First-principles data

When Nb4S3Se5 [P3m1] is calculated with HSE06+D3(BJ), the computed band gap is 0.00 eV.

We ran GGA-PBEsol on KSiH3 [P2_1/m] and found that its harmonic average of the effective mass of holes over crystal directions is 1.862 m0, its modulus of rigidity (Hill average) is 9.22 GPa, its Hill Young's modulus EH is 22.67 GPa, its isotropic Poisson ratio (VRH) is 0.230 and its longitudinal sound velocity vl (polycrystalline) is 4.139 km s⁻¹.

When Sn2TiZr4Hf [C2/m] is calculated with DFT-LDA (remark: doubtful: it includes the strain energy of another functional's geometry), the E_mix (ref. Zr5TiSn2 and Hf5TiSn2, both I4/mmm) is 3.440 meV per atom.

When WO3 [Pbcn] (uniaxially strained by +0.5% along [100]) is calculated with GGA-PBEsol, the total energy per atom referenced to zero strain is -0.003 meV per atom and the tension-positive uniaxial stress is 0.072 GPa.

We ran DFT-LDA on AlNaI4 [I-4] (in the unit cell of CuAlI4) and found that its computed min. direct gap is 3.128 eV.

When Ag4SnSb [P4mm] is calculated with MACE-MPA-0 (machine-learned potential), the V/N is 21.5 A^3/atom.

When CrB4 [Immm] (biaxial ε∥ = +1.6%, (001) plane) is calculated with PBEsol+DMFT, the computed band gap is 0.00 eV.

When Zn4CdSe5 [R3m] (under biaxial strain of -2.25% in the (0001) plane, other dimensions fixed) is calculated with r²SCAN (remark: without LO-TO splitting), the highest Γ-point phonon frequency is 253 1/cm.